Simulation summary

Within r2SCAN+rVV10, a surface Si atom (bonded to 3 Si, and to Ta of the adsorbate; 0.3 Å below the adsorbate-free surface's top heavy atom) beside reacted TaCl5 (split into Cl4Ta (on Si) and Cl (on Si)) on clean Si(100)-p(2×2) surface with asymmetric dimers (adsorbate coverage of 0.85 per nm²) (remark: other products may be lower) is found to have a length of the shortest silicon–silicon bond of 2.36 Å, a longest Si–Si bond of 2.44 Å and a distance from surface Si to the bonded Ta atom of the adsorbate of 2.49 Å.